Task: estimate the r2SCAN+D3(BJ) result for a sheet of SnTeS4 (Pmn21) (1 layer).
Answer: reciprocal of the direction-averaged inverse hole effective mass 0.509 mₑ

Q: What does PBEsol give for RbLiSnF6 (P312) (remark: doubtful)?
A: The reciprocal of the direction-averaged inverse hole effective mass is 8.429 mₑ.

Q: What does r2SCAN+D3(BJ) give for LaTaN2O (Pmc21)?
A: The reciprocal of the direction-averaged inverse hole effective mass is 1.390 mₑ.

Task: estimate the PBEsol result for Ba4N2BrI (C2/m) (remark: doubtful: it relaxed to a cell whose proportions differ from the given one's by over 8%).
Answer: reciprocal of the direction-averaged inverse hole effective mass 1.355 mₑ

Q: What does PBEsol give for YSc2Al2N5 (C2/m)?
A: The reciprocal of the direction-averaged inverse hole effective mass is 0.459 mₑ.

Q: What does PBEsol give for Cu4Al4Te3SeS4 (P1) (remark: doubtful)?
A: The reciprocal of the direction-averaged inverse hole effective mass is 0.364 mₑ.

Task: estimate the LDA result for Si2Te2I (P-1).
Answer: reciprocal of the direction-averaged inverse hole effective mass 0.517 mₑ

Task: estimate the PBEsol result for cubic lanthanum aluminate (remark: doubtful).
Answer: reciprocal of the direction-averaged inverse hole effective mass 0.891 mₑ

Task: estimate the r²SCAN result for BeCdSe2 (Pmc21).
Answer: reciprocal of the direction-averaged inverse hole effective mass 0.434 mₑ

Q: What does r2SCAN+rVV10 give for a 2D sheet of NbSe2IBr (P-1) (4 layers) (remark: doubtful)?
A: The reciprocal of the direction-averaged inverse hole effective mass is 2.184 mₑ.

Task: estimate the PBEsol result for In2Sb4O8BrCl (I4/mmm).
Answer: reciprocal of the direction-averaged inverse hole effective mass 0.669 mₑ, ω_max(Γ) of the simulation cell 574.5 cm⁻¹ and median ħω of optical transitions 5.514 eV

Task: estimate the r²SCAN result for Mg2Hg2ZnCd3S8 (Pm).
Answer: reciprocal of the direction-averaged inverse hole effective mass 0.448 mₑ and ΔE_mix vs. R3m MgHgZn2S4 and R3m MgHgCd2S4 1.874 meV per atom

Q: What does HSE06 give for K3Na3As2PH3 (R3)?
A: The reciprocal of the direction-averaged inverse hole effective mass is 0.874 mₑ and the ΔE_mix vs. P3m1 KNaPH and P3m1 KNaAsH is 0.607 meV per atom.

Q: What does PBEsol give for Cd3Zn2SeTe4 (I-4m2)?
A: The reciprocal of the direction-averaged inverse hole effective mass is 0.150 mₑ, the GH is 17.16 GPa, the Young's modulus (Voigt–Reuss–Hill average) is 45.84 GPa, the elastic stiffness c11 is 74.03 GPa and the elastic stiffness c12 is 26.19 GPa.

Q: What does rVV10 give for a sheet of MoTe2 (P-6m2) (2 layers)?
A: The reciprocal of the direction-averaged inverse hole effective mass is 3.259 mₑ.

Task: estimate the vdW-DF-C09 result for KNa2YBr3Cl3 (P1) (remark: doubtful).
Answer: reciprocal of the direction-averaged inverse hole effective mass 5.849 mₑ

Q: What does r2SCAN-L give for NaGeP (P63mc)?
A: The reciprocal of the direction-averaged inverse hole effective mass is 0.476 mₑ.

Q: What does r²SCAN give for Cs2HfBrCl4I (I4mm)?
A: The reciprocal of the direction-averaged inverse hole effective mass is 1.088 mₑ, the GH is 6.32 GPa, the Young's modulus (Voigt–Reuss–Hill average) is 15.99 GPa, the elastic stiffness c11 is 21.41 GPa, the elastic stiffness c12 is 5.96 GPa and the elastic stiffness c13 is 8.25 GPa.

Task: estimate the rev-vdW-DF2 result for MoWS2Se2 (P2/m).
Answer: reciprocal of the direction-averaged inverse hole effective mass 0.877 mₑ, GH 38.08 GPa, Young's modulus (Voigt–Reuss–Hill average) 92.30 GPa, ω_max(Γ) of the simulation cell 419.6 cm⁻¹, median ħω of optical transitions 3.861 eV and ΔE_mix vs. Pnnm WSSe and Pnnm MoSSe -1.975 meV per atom

Q: What does r2SCAN+rVV10 give for MgCd2ZnO4 (C2/m) (remark: doubtful)?
A: The reciprocal of the direction-averaged inverse hole effective mass is 0.902 mₑ.

Task: estimate the BLYP result for Sr3V2O8 (strontium orthovanadate) (C2) (remark: doubtful).
Answer: reciprocal of the direction-averaged inverse hole effective mass 2.774 mₑ

Q: What does TASK give for SrFe2O6 (P-31m) (remark: not the ground state; doubtful)?
A: The reciprocal of the direction-averaged inverse hole effective mass is 7.175 mₑ.

Task: estimate the rSCAN result for Ge2STe (Pmc21).
Answer: reciprocal of the direction-averaged inverse hole effective mass 1.360 mₑ

Task: estimate the GAM result for BaSrAl4O8 (P1) (remark: doubtful).
Answer: reciprocal of the direction-averaged inverse hole effective mass 2.532 mₑ

Q: What does rev-vdW-DF2 give for ZnSnS3 (R-3)?
A: The reciprocal of the direction-averaged inverse hole effective mass is 0.523 mₑ.

Q: What does r²SCAN give for Sr4Ca2SnGeTe8 (C2/m) (remark: doubtful)?
A: The reciprocal of the direction-averaged inverse hole effective mass is 1.484 mₑ.

Task: estimate the AK13 result for Sn3SiS6 (R3).
Answer: reciprocal of the direction-averaged inverse hole effective mass 1.139 mₑ

Task: estimate the rVV10 result for a 2D sheet of beta-copper(I) iodide (P-3m1) (3 layers).
Answer: reciprocal of the direction-averaged inverse hole effective mass 0.494 mₑ

Task: estimate the HISS result for K2BaCd2Te4 (C2/m) (remark: doubtful).
Answer: reciprocal of the direction-averaged inverse hole effective mass 0.667 mₑ

Q: What does N12 give for SrZnOTe (P63mc)?
A: The reciprocal of the direction-averaged inverse hole effective mass is 0.318 mₑ.

Task: estimate the BEEF-vdW result for Na6CrFeSi2C2O14 (Pm) (remark: not the ground state; doubtful).
Answer: reciprocal of the direction-averaged inverse hole effective mass 5.487 mₑ

Task: estimate the PBEsol result for GaAl2AsSb2 (I-4m2).
Answer: reciprocal of the direction-averaged inverse hole effective mass 0.114 mₑ, GH 32.64 GPa, Young's modulus (Voigt–Reuss–Hill average) 82.53 GPa, elastic stiffness c11 109.0 GPa and elastic stiffness c12 24.27 GPa